Calculated properties

[rev-vdW-DF2//r2SCAN+rVV10] hydroxylated α-cristobalite SiO2(101) (single silanols, 4.9 OH/nm²), reaction O-SiH3* + iPrOH → O-SiH2(OiPr)* + H2 (co-reactant's ligand exchange; following O-H* + SiH3(NiPr2) → O-SiH3* + HNiPr2; the grafted Si is bonded to one O of the surface), A_cell = 1.63 nm² (remark: r2SCAN+rVV10 missed its lab check on barriers; a higher saddle may lie on the way): reaction barrier with respect to the adsorbed initial state = 1.33 eV, transition-state energy relative to the separated reactants = 0.47 eV, back-reaction barrier from the surface-bound products = 1.92 eV